Simulation summary

| formula | system | functional | remark | result |
|---|---|---|---|---|
| near-interfacial V_In defect containing 3 added H atoms, a-HfO2 on a-In3GaZn2O8 | 3.2 Å into the a-In3GaZn2O8 from interface 1 | HISS | one site in one model; not checked against measurements | E_bind(3 H) referenced to free atoms, positive for binding, at EF = EC of a-In3GaZn2O8 10.20 eV |
| Si vacancy with added 3 H near the interface of SiO2 on the polar faces of 4H-SiC | 3.2 Å into the 4H-SiC from its (0001) silicon-face interface with SiO2 (interface 1) | HSE06 | one site in one model; the defect moves or rebonds away from this site; not checked against measurements | total detachment energy of 3 H to free atoms at unchanged charge state +1 9.73 eV; total detachment energy of 3 H to free atoms at unchanged charge state 0 12.37 eV; binding energy (positive if bound) relative to 3 free H atoms (Fermi level at the VBM of 4H-SiC) 8.92 eV; binding energy (positive if bound) relative to 3 free H atoms (Fermi level at mid-gap of 4H-SiC) 11.82 eV |
| Si vacancy with added 3 H near the interface of SiO2 on Si(001) (model 3) | 3.4 Å on the silicon side of interface no. 1 | HISS | one site in one model; a nearby site is lower; a lower state of another sort isn't counted; includes a wider rearrangement of the stack; not checked against measurements | total detachment energy of 3 H to free atoms at unchanged charge state 0 9.22 eV; binding energy (positive if bound) relative to 3 free H atoms (Fermi level at the VBM of Si) 9.38 eV; binding energy (positive if bound) relative to 3 free H atoms (Fermi level at mid-gap of Si) 9.22 eV |